DFT results

Crystal	System	Functional	Remark	TS energy referenced to the separated reactants, neutral dangling bond and gas-phase NH3 [eV]
Si dangling bond backed by two O and one Si near the SiO2/Si(110) interface	1.4 Å into the amorphous SiO2 from interface 1, total charge 0, reaction: Si• + NH3 → Si-NH2 + H	r2SCAN+rVV10	one path at one site in one model; the released atom ends up bonded, not free; an end point may not be fully relaxed; more than one step, with one saddle converged; not checked against measurements	0.17
a Si dangling bond (backed by two Ge and one O) near the interface of HfO2/SiO2 on Si0.75Ge0.25(001) strained to Si	0.4 Å into the Si0.75Ge0.25 from interface 4, the lower (001) face of Si0.75Ge0.25 against SiO2, total charge 0, reaction: Si• + NH3 → Si-NH2 + H	r2SCAN+rVV10	one path at one site in one model; the bonds that change differ from those named; the released atom ends up bonded, not free; a doubtful saddle; no saddle lies above both ends; not checked against measurements	-0.26
a C dangling bond (backed by three C, a C on a Si site of the top layer) near the interface of SiO2 on the polar faces of 4H-SiC (model 4)	0.9 Å into the 4H-SiC from interface 1, the Si face, (0001), of 4H-SiC against SiO2, total charge 0, reaction: among the atoms of C• + NH3, a step that breaks Si-N and forms C-N	RPBE	one path at one site in one model; a more direct path may be much lower; not checked against measurements	1.55
Si dangling bond (two O neighbors and one Si neighbor) near the interface between SiO2 and Si0.75Ge0.25(110) pseudomorphically strained to Si	1.4 Å into the amorphous SiO2 from interface 1, total charge 0, reaction: Si• + NH3 → Si-NH2 + H	r2SCAN+rVV10	one path at one site in one model; the released atom ends up bonded, not free; an end point may not be fully relaxed; more than one step, with one saddle converged; not checked against measurements	0.16